| compound | symmetry | theory | result |
|---|---|---|---|
| La2Pt3Ge | P63/mmc | r²SCAN | formation energy -1.1 eV per atom |
| tetragonal Th2Si | I4/mcm, tetragonal | r²SCAN | theoretical band gap 0.0 eV |